Computed values

| Compound | Case | Functional | Remark | Result |
|---|---|---|---|---|
| amorphous In-Ga-Zn oxide (In:Ga:Zn = 5:1:6) | O atom (bonded to 1 In and 3 Zn; 3.99 Å from the defect) at interstitial H (charge -1; as a hydroxyl; nearest metals Zn at 2.5 Å, In at 2.6 Å, In at 2.6 Å, Ga at 2.7 Å and Zn at 2.9 Å) | LAK on r2SCAN geometries | such values missed their lab check; a learned potential made the glass; it may ionize in a larger cell; metals trap two of the electrons, and in HSE06 such forms are almost never as stable as charge +1 | quadrupole coupling C_Q of ¹⁷O -1.95 MHz |
| α-quartz silica | aluminum dopant on a silicon site (Al_Si), total magnetic moment 1 μB for q = 0 and 0 μB for q = -1 | HSE06 hybrid DFT | such barriers missed their lab check, and real ones can be far lower | classical capture barrier from the configuration-coordinate curves (hole capture at charge -1) 0.20 eV; Marcus capture barrier (hole capture at charge -1) 0.02 eV |
| NH2/NH-terminated β-Si3N4(0001) (6.0 NH2 nm⁻², 6.0 NH nm⁻²) | band of the C-C stretch of CH bonded to two C and Hf (mixed with the bend of CH bonded to two C and Hf; C-C stretch of CH3 bonded to C; the 3rd highest in wavenumber of 3 such; one mode per cell) at the reacting site after the step N-H* + Hf(MeCp)2Me(OMe) → N-Hf(MeCp)2(OMe)* + CH4, simulation cell of 1.5 nm² | rev-vdW-DF2 | the product may have lower forms | mean length of the stretching bonds 1.421 Å |
| S at the Σ7 (321)[-111] symmetric tilt grain boundary in fcc Ir | substituting for Ir, 1.21 solute atoms per nm² | r2SCAN + Landauer transport | this method missed its lab check on pure metals' clean boundaries; may not be converged | specific resistance added to the clean boundary's 0.010 fΩ m²; specific resistance 0.765 fΩ m²; mean electron reflection probability 60.5 %; Landauer conductance per area 0.7907 ×10¹⁵ S/m² |
| wurtzite-type AlN with zinc substituted on 8.33% and hafnium on 8.33% of the cation sites | (0001) film, εxx = εyy = -3%, single SQS cell (Al40Zn4Hf4N48) | DFT (PBEsol) | not checked against measurements | longitudinal sound speed along c at open circuit 9.32 km/s |
| an N vacancy in a stack of orthorhombic Hf0.5Zr0.5O2 between TiN(111) electrodes with 5.6 more O per nm² | 1.1 Å inside the electrode from interface 1, at a site bonded to 6 Ti, 6.3×10¹³ per cm² | LAK | one site in one model; not checked against measurements | formation energy at the electrode's Fermi level (against N2 molecules) 3.27 eV |
| neutral Ge–Si bond hydrolysis in Ge(SiH3)3–SiH3 (SiGe cluster model) in water | 3 additional explicit water molecules, pure water, direct pathway without an adduct, not the lowest path found | r2SCAN-D4/SMD//B3LYP-D4 | this method missed its lab check; ωB97M-V's barriers for Ge and SiGe are far above those from measured etch rates | Gibbs energy barrier at 25 °C (largest rise from the reactants or any minimum reached first) 223.9 kJ/mol |
| dissociation of adsorbed MoCl2 into MoCl* and Cl* on Si-terminated t-MoSi2(112) (tetragonal) | - | r2SCAN+rVV10//rev-vdW-DF2 | the same calculation in rev-vdW-DF2 missed its lab check | activation barrier from the adsorbed reactant 0.85 eV |
| [Al(HO2)(OH)(H2O)4]+ in water | octahedral, singlet, ligand bound by 1 O, protonated at O; ligand, in any protonation state: peroxide | ωB97M-V/SMD//B3LYP-D4 with 12 explicit outer waters | - | total intrinsic atomic orbital charge on the outer waters 0.36 e |
| rutile-type TiO2 with 1 Sn substituted for Ti per 8 formula units | commensurately strained (110) thin film on IrO2, film space group P1 | r2SCAN+rVV10 | not checked against measurements | effective coordination number of Sn 5.9; largest displacement of Sn from its ideal site 0.01 Å; largest displacement of O from its ideal site 0.09 Å |
| gas-phase dissociative ionization e⁻ + CH3C≡CH → CH3CC + H⁺ + 2 e⁻ | parent molecule: propyne | r2SCAN-D4//ωB97X-D3(BJ) | - | thermochemical threshold energy at 0 K 19.17 eV |
| m-ZrO2(-111) hydroxylated with 4.5 bridging OH nm⁻² | HfCl4 adsorbed on a full inhibitor layer of butanal (bound by butanal + H* → C4H9O*; 3.0 per nm²), less one molecule per cell,, 1.33 nm² slab cell, gas phase at 10 Pa | transition-state theory on ωB97M-V//r2SCAN+rVV10 | not checked against measurements; with estimated vibrations | log10 of the equilibrium fractional coverage by the intact molecule, ignoring reactions (250 °C) 0.0 |